[PET-OMAD-S (machine-learned potential)] ordered Ta0.5Nb0.5 (P21/m): ΔH_f = 0.00 eV per atom
[r²SCAN] ThRu3B2 (P6/mmm), neutral missing ruthenium atom, 36-atom cell: D(E) averaged from about 0.4 eV below to about 0.4 eV above E_F = 0.595 states/eV per atom
[GGA-PBE] germanium(IV) nitride (Ge3N4), film with its surfaces parallel to the (0001) planes, about 8 Å thick, with As for the outermost N: calculated direct band gap = 0.952 eV
[r²SCAN] zirconium ruthenium phosphide (ZrRuP) (Pnma), (010) face, 7.7 Å film: D(E) averaged from about 0.2 eV below to about 0.2 eV above E_F = 0.641 states/eV per atom
[r2SCAN+rVV10] Ti3Mo2WSe12 (P-62m): calculated bandgap energy = 0.00 eV
[r²SCAN] Zr2Co6Cu6P7 (Pm) (remark: doubtful: it includes the strain energy of another functional's geometry): ΔH_f = -0.47 eV per atom
[PET-OMAD-S+D3(BJ) (machine-learned potential)] BiSbSTe2 (C2/m): incompressibility = 43 GPa
[r²SCAN] 3R-MoSSe (R3m), two-dimensional structure, 2 layers (remark: doubtful): electron affinity = 5.04 eV